DFT results

## wurtzite aluminium nitride, (Si_Al–V_Al) defect complex, charge +1, spin 3/2, about C1 symmetry, nucleus: Al with 4 N at 1.86 to 1.92 Å, 4.6 Å from the atom with the most spin
DD-PBE0 on HSE06 geometries results
remark: the ground state is unsure
quadrupole coupling constant C_Q(²⁷Al): -4.76 MHz
∫(ρ↑ − ρ↓) dV over the atom's Voronoi cell: -0.002 electrons

## rutile titanium(IV) oxide, (Al_Ti–H_i) defect complex, charge +1, spin 1/2, about C1 symmetry, nucleus: Al with 6 O at 1.87 to 1.96 Å, part of the defect, 1.94 Å from the atom with the most spin
PBEsol on HSE06 geometries results
quadrupole coupling constant C_Q(²⁷Al): -2.67 MHz
∫(ρ↑ − ρ↓) dV over the atom's Voronoi cell: -0.004 electrons

## alpha-aluminum(III) oxide, (Ca_Al–F_O) defect complex, charge +1, spin 1/2, about C1 symmetry, nucleus: Al with 6 O at 1.80 to 2.03 Å, 2.0 Å from the atom with the most spin
PBEsol on HSE06 geometries results
quadrupole coupling constant C_Q(²⁷Al): 4.92 MHz
∫(ρ↑ − ρ↓) dV over the atom's Voronoi cell: -0.005 electrons